DFT results

Formula	Symmetry	Case	Theory	Remark	Result
Cu₂SnBr₆	R-3, #148	-	vdW-DF2	-	compression modulus 15 GPa
dizirconium silicide (Zr₂Si)	I4/mcm, #140	-	DFT (r2SCAN)	-	c33 253.8 GPa; c44 116.6 GPa; VRH Poisson's ratio 0.205; polycrystalline longitudinal sound velocity 6.587 km/s; transverse wave speed c_T in a polycrystalline solid 4.011 km/s; Θ_D (elastic) 491.0 K
Ag₂ZnSnTe₄	I-4, #82	(001) biaxial strain, ε_∥ = +2.25%, ε_⊥ = 0	SOGGA	without LO-TO splitting	highest-frequency Γ mode without LO–TO splitting 169 cm^-1
AcScSeO₆	P312, #149	-	r2SCAN+D3(BJ)	-	static dielectric constant ε_0 15.4